r2SCAN gives amorphous Sn–Ge–Se (5 at.% Sn, 20 at.% Ge and 75 at.% Se) (remark: a learned potential made the glass) a static dielectric constant of 8.92. r2SCAN predicts that amorphous Si-Y-Al-O-N (cation ratio Si:Y:Al = 49:30:21, N/(N+O) = 0.18) (remark: a learned potential made the glass) has a static dielectric constant of 10.2. r²SCAN+rVV10 predicts that amorphous Si91Al9 oxynitride with 48% N (remark: a learned potential made the glass) has a density of 2.746 g/cm³, a Young's modulus of 159 GPa, a mean coordination of the cations of 4.00, a mean bond length of 1.703 Å and a formation energy of -1.96 eV/atom. HSE06 predicts that amorphous Si35Ta35La30 oxynitride with 40% N (remark: a learned potential made the glass) has a theoretical gap with tail states of 3.73 eV.